Computed values

[r²SCAN, initial state alone] RuIr2Te6 (C2/m), element: Te: site-averaged Te 3d5/2 BE (initial-state approximation) = 572.68 eV, site-to-site spread (max − min) of Te 3d5/2 binding energies in the initial-state approximation = 0.33 eV